{"compound": "Ba2AgCoN2", "space_group": "#47", "method": "r2SCAN", "formation energy [eV per atom]": -0.4}
{"compound": "UHfNb2C4", "space_group": "#160", "method": "r2SCAN", "formation energy [eV per atom]": -0.7}